{"compound": "SrCa3Se4", "space_group": "Imma", "method": "DFT-LDA", "calculated E_g [eV]": 2.2}